| Crystal | System | Method | Calculated energy gap [eV] |
|---|---|---|---|
| Al2TeSe | sheet | PBEsol | 1.47 |